Simulation summary

At the r2SCAN level, Cs2SrSnO4 (I-4, no. 82) shows an effective mass of electrons of 0.43 m_e.

According to r²SCAN+rVV10, Ba2PdGe (R3m) has a bulk modulus K of 18 GPa.

At the r²SCAN+rVV10 level, La3AgGeTe7 (P6_3, no. 173) shows a bulk/shear modulus ratio of 1.92, a longitudinal sound velocity v_L of 3.46 km s⁻¹, a shear sound velocity of 1.92 km s⁻¹, an average sound velocity of 2.14 km s⁻¹, a Debye temperature T_D of 201 K and a glass limit of κ_lat of 0.41 W m⁻¹ K⁻¹.

At the r2SCAN level, La2Al3Si (Pmm2, no. 25) shows an atomic volume of 24.4 Å3/atom.

According to r2SCAN, Na4Mn3US8 (R-3m) has a formation energy of -1.34 eV/atom.

According to r2SCAN, Mg5In4 (I4/mmm) (remark: metallic, and in good metals electrons carry most of the heat) has a bulk/shear modulus ratio of 4.02, a longitudinal sound velocity v_L of 3.60 km s⁻¹, a shear sound velocity of 1.56 km s⁻¹, an average sound velocity of 1.76 km s⁻¹, a Debye temperature T_D of 184 K and a glass limit of κ_lat of 0.46 W m⁻¹ K⁻¹.

At the r2SCAN level, Ta3NbRu2 (Cmmm, no. 65) shows a product of resistivity and electron mean free path along the least favourable axis of 23.7 ×10⁻¹⁶ Ω m².

According to r2SCAN, KSn(CO3)(PO4) (P2_1, no. 4) has an electric field gradient V_zz at C of 2.71 ×10²¹ V/m², a quadrupole asymmetry parameter for carbon of 0.68, an electric field gradient V_zz at P of -0.73 ×10²¹ V/m² and a quadrupole asymmetry parameter for phosphorus of 0.43.

According to r²SCAN+rVV10, C12H19NO4 (P2_1, no. 4) has an electron effective mass along [010] of 2.9 m_e, an effective mass of electrons at an angle of 13° to the crystallographic a axis of 14 m_e and a conduction-band effective mass at 13° from the normal to the (001) plane of 23 m_e.

At the r²SCAN+U level, Li8Co5Fe3O16 (P2/m) shows a largest on-site spin moment (sphere-integrated) of 3.99 Bohr magnetons.

According to r2SCAN, W3B2 (Immm, no. 71) (remark: elastically unstable) has a C11 of 570 GPa, a C12 of 222 GPa, a C13 of 251 GPa, a C22 of 627 GPa, a C23 of 189 GPa and a C33 of 526 GPa.

According to r2SCAN, Cu2Cr3SbS8 (R-3m, no. 166) has an electric field gradient V_zz at Cu of 0.24 ×10²¹ V/m², a quadrupole asymmetry parameter for copper of 0.00, a magnitude of the Cu quadrupole coupling constant of 1.27 MHz, a highest NQR transition frequency for Cu of 0.635 MHz, an electric field gradient V_zz at Cr of -2.06 ×10²¹ V/m² and a quadrupole asymmetry parameter for chromium of 0.10.

According to r2SCAN, TaCu5Au4 (P4/mmm, no. 123) has an interband part of Im ε(ω) at a photon energy of 3 eV of 11 and an interband part of Im ε(ω) at a photon energy of 5 eV of 6.8.

According to r2SCAN, ZrCoNiSi2 (I-4m2, no. 119) has a plasma frequency of 3.04 eV, a Fermi-surface rms average of v_F of 3.57 ×10⁵ m/s, a resistivity–mean free path product (ρλ) of 20.7 ×10⁻¹⁶ Ω m², a lowest plasma frequency ω_p of 2.61 eV, a Drude plasma energy (maximum over directions) of 3.23 eV and a ρλ along the most favorable axis of 19.0 ×10⁻¹⁶ Ω m².

At the HSE06 level, K3Cu2RhF9 (P-3m1, no. 164) shows a calculated band gap in one spin channel of 3.30 eV.

At the r2SCAN level, Sr2PtO3 (Immm, no. 71) shows a m*_h,b of 0.60 m_e and an a-axis hole effective mass of 4.2 m_e.